At the DFT-r2SCAN level, O migration by the interstitial mechanism in TiC (Fm-3m) (at rest O takes a site of C and pushes that atom out, at the highest saddle for diffusion in three dimensions, O next to 4 C and 4 Ti) shows a d_min(O-C) of 1.91 Å, a d_min(O-Ti) of 1.93 Å, a distance from O to the nearest ideal C lattice site of 1.70 Å and a jump length of O of 0.81 Å.